Calculated properties

We ran r2SCAN+D3(BJ) on ordered GaTe<sub>0.25</sub>Se<sub>0.5</sub>S<sub>0.25</sub> (space group Pm, #6) and found that its formation energy is -0.63 eV per atom.